Calculated properties

crystal	system	method	remark	average interatomic distance in the bonds that stretch [angstrom]
amorphous SiO2 with 4.1 OH per nm²	band of the Si-O stretch of OH bonded to Si (mixed with the bend of OH bonded to Si; motion of the slab's own bonds; the higher in wavenumber of 2 such; one mode per cell) at the reacting site before the step O-H* + Si(nPr)(OMe)3 → O-Si(OMe)3* + C3H8, 1.5 nm² cell	rev-vdW-DF2	one small patch, and a learned potential made the glass	1.607